Simulation summary

Formula, Space group, Method, Remark, E − E(P42/nmc) [meV per atom]
cubic zirconium(IV) selenide, Fm-3m, DFT-LDA, doubtful: it includes the strain energy of another functional's geometry, 57.85
1T-GeS2, P-3m1, PBE+D3(BJ), -, 51.82
cubic hafnium(IV) sulfide, Fm-3m, revPBE, doubtful: it includes the strain energy of another functional's geometry, 78.48
monoclinic hafnium(IV) oxide, P21/c, DFT-LDA, doubtful: it includes the strain energy of another functional's geometry, -35.08
rutile-type ZrO2, P42/mnm, r2SCAN meta-GGA, doubtful: it includes the strain energy of another functional's geometry, 33.02
monoclinic zirconium disulphide, P21/c, r2SCAN meta-GGA, -, -175.8